| formula | space group | theory | ΔE(VB1–VB2) [eV] |
|---|---|---|---|
| Bi3Mg2Sr2 | No. 12 | r2SCAN+rVV10 | 0.14 |
| ZnCa2Sb2 | No. 36 | r2SCAN+rVV10 | 0.05 |
| LiCa2AuN2 | P42/mnm | r2SCAN | 0.00 |
| RhCaNaCl6 | No. 163 | r2SCAN+rVV10 | 0.00 |
| C10H22Cl4N2Pd | No. 14 | r2SCAN+rVV10 | 0.00 |
| ZnBeGe2As4 | No. 82 | r2SCAN | 0.00 |
| Sc2K3SbTe6 | No. 12 | r2SCAN+rVV10 | 0.19 |
| ThCs2Cl6 | No. 164 | r2SCAN+rVV10 | 0.00 |
| InMg2Rb2Cl7 | No. 139 | r2SCAN+rVV10 | 0.72 |
| ErHPo | P-6m2 | r2SCAN | 0.11 |
| ZrScNaO4 | No. 26 | r2SCAN | 0.00 |
| AlHg2RbSe4 | No. 23 | r2SCAN+rVV10 | 0.22 |
| GaNaGe | No. 194 | r2SCAN | 0.00 |
| Cs3Ge2Cl7 | I4/mmm | r2SCAN+rVV10 | 0.53 |
| NbAlLi4O6 | No. 5 | r2SCAN | 0.02 |
| Ag2BaF4 | No. 88 | r2SCAN | 0.00 |
| CaSn4Te5 | Immm | r2SCAN+rVV10 | 0.75 |
| Ga3Li2SbO8 | No. 166 | r2SCAN | 0.00 |
| AlAcBaS4 | No. 11 | r2SCAN+rVV10 | 0.25 |
| CdKRb2F5 | No. 71 | r2SCAN | 0.11 |
| HoCoO3 | Pnma | r2SCAN+U | 0.00 |
| TaLu3O7 | No. 20 | r2SCAN | 0.05 |
| K4SnSe4 | Pnma | r2SCAN+rVV10 | 0.00 |
| InHoBa3S6 | No. 167 | r2SCAN+rVV10 | 0.00 |
| AgCsF2 | No. 63 | r2SCAN | 0.00 |
| Ba2As3 | No. 14 | r2SCAN+rVV10 | 0.00 |
| AgScCr2O8·2H2O | No. 2 | r2SCAN | 0.80 |
| NaTa3O8 | Ibam | r2SCAN | 0.18 |
| CdLiK2Br5 | No. 36 | r2SCAN+rVV10 | 0.00 |
| In2Hg3S6 | No. 146 | r2SCAN+rVV10 | 0.00 |
| Ca11InP9 | Iba2 | r2SCAN | 0.12 |
| C7H11N3O | No. 11 | r2SCAN+rVV10 | 0.00 |